Simulation summary

borosilicate glass with four B to 15 Si (modelled as Si30B8O72), one H2O molecule
functional: transition-state theory on r2SCAN on r2SCAN+rVV10 geometries
remark: not checked against measurements; the glass is a bond-switching model; uncertain by an order of magnitude or more; a real film may be far more permeable; in some cells what the saddle joins is unconfirmed, or the barrier is only a lower bound for its path, or a lower path may be missing
lg P at 200 °C (permeability P in mol/(m·s·Pa), dilute permeant, median over 5 cells): -20.5
lg P at 400 °C (permeability P in mol/(m·s·Pa), dilute permeant, median over 5 cells): -19.2
lg P at 900 °C (permeability P in mol/(m·s·Pa), dilute permeant, median over 5 cells): -17.7

a-TiSi<sub>2</sub>O<sub>6</sub>, one HCl molecule, at one cell's bottleneck, in a ring of 1 Ti, 7 Si and 8 O atoms, centred 1.76 Å from the nearest atom of the undisturbed glass, closest contact H to O 1.69 Å
functional: transition-state theory on r2SCAN+rVV10
remark: not checked against measurements; a learned potential made the glass; bonds of the glass change; for the intact gas, which may also react with the glass; counted from a lower form of the glass; uncertain by an order of magnitude or more; a real film may be far more permeable
log10(P in mol/m/s/Pa) for the given cell, dilute-gas regime, 200 °C: -40.5
log10(P in mol/m/s/Pa) for the given cell, dilute-gas regime, 400 °C: -33.2
log10(P in mol/m/s/Pa) for the given cell, dilute-gas regime, 900 °C: -25.6